Calculated properties

HSE06 predicts that NiAs-type scandium monotelluride has an atomic volume of 25.3 Å³/atom.
HISS predicts that copper(I) dicyanamide (CuC₂N₃) (space group Cmcm) (under biaxial strain of +2% in the (010) plane) has a theoretical E_g of 4.37 eV.
DSH gives MgBaAsF (space group P4/nmm) a theoretical smallest direct gap of 2.661 eV.
r2SCAN+rVV10 gives Sn₄S₂Se₅Te (space group P3m1) (remark: without LO-TO splitting) a maximum zone-center phonon frequency (no LO-TO splitting) of 313 1/cm.
PBEsol predicts that Hf₂CAs (space group R3m) (remark: doubtful: two programs disagree under PBEsol) has a c-axis resistivity–mean free path product of 11.88 10⁻¹⁶ Ω m².
r2SCANh predicts that Na₂FrAsS₄ (space group I4̄2m) (under biaxial strain of +1.5% in the (100) plane) has a theoretical smallest direct gap of 3.224 eV.
LDA gives As₂S₂Te (space group R3m) (with the lattice vectors of Sb₂S₂Te) a theoretical smallest direct gap of 0.592 eV.
MS-PBEl predicts that Ga₃Fe₄ (space group I4/mmm) has a theoretical E_g of 0.00 eV.
PBEsol gives Ba2LaRuO6 (space group P-1) (+1% biaxial strain in the (100) plane) (remark: not the ground state; without LO-TO splitting) a maximum zone-center phonon frequency (no LO-TO splitting) of 721 1/cm.
HSE06 gives MgRb₂SiSe₄ (space group I4̄2m) a lowest zone-center optical phonon frequency (negative if imaginary) of 46.98 1/cm.
PBEsol gives BaGeF₄ (space group Amm2) an atomic volume of 17.8 Å³/atom.
PBEsol predicts that GaAuHf (space group F4̄3m) (remark: without LO-TO splitting) has a maximum zone-center phonon frequency (no LO-TO splitting) of 176 1/cm.
PBEsol gives ZrTiCSe (space group R3m) (remark: doubtful) an electrical resistivity at 300 K of 32.3 uOhm cm.
HSE06 gives SnAuPd (space group F4̄3m) (remark: without LO-TO splitting) a maximum zone-center phonon frequency (no LO-TO splitting) of 160 1/cm.
HSE06 predicts that Zn2SSe (space group I-42d) (+0.5% biaxial strain in the (110) plane) has a theoretical smallest direct gap of 2.728 eV, an elastic strain energy of 0.436 meV atom⁻¹ and an avg. in-plane stress (+ = tension) of 0.646 GPa.
LDA predicts that WCrN₂ (space group Pmm2) has an atomic volume of 8.9 Å³/atom.
HSE06 predicts that ordered GeS₀.₈Te₀.₂ (space group I4̄m2) (remark: doubtful: it relaxed to a cell whose proportions differ from the given one's by over 8%) has a ΔH_f of 0.13 eV per atom.
PBEsol gives Sr2Sc2O5 (space group C2/m) a bulk modulus B_0 of 86 GPa.
DD-PBE0 gives InAl3P3Sb (space group Pmm2) a theoretical smallest direct gap of 1.592 eV.
MS2 predicts that Sn3GeO8 (space group R-3) has a ΔH_f of -1.79 eV per atom.
optB88-vdW gives HgBaAsH (space group P4/nmm) a theoretical E_g of 0.00 eV.
r2SCAN gives Ag₃Ti (space group P6₃/mmc) (under biaxial strain of -2% in the (0001) plane) (remark: doubtful) an atomic volume of 16.8 Å³/atom.
LAK predicts that Ni₂ZrGe (space group P6₃/mmc) (remark: doubtful: it includes the strain energy of another functional's geometry) has a ΔH_f of -0.54 eV per atom.
r2SCAN predicts that TiHf₂In (space group P4/mmm) has a ΔH_f of -0.14 eV per atom.